Calculated properties

V_O near the interface of amorphous HfO2 deposited on monolayer WSe2 (at a depth of 5.0 Å in amorphous HfO2 from interface 2, 3-fold coordinated by Hf) was studied in HISS (remark: one site in one model; one charge is only metastable; the same calculation in HSE06 missed its lab check), where its E(+1/0) − Ev, 1L-WSe2 equals 1.83 eV.